With EV93, we obtain for CmO<sub>2</sub> in Fm-3m, No. 225 (remark: doubtful) a DOS within ~0.2 eV of E<sub>F</sub> of 0.674 states/eV per atom, an avg. Fermi velocity v<sub>F</sub> of 1.954 10⁵ m/s and a spin polarisation near the Fermi level of 100 %.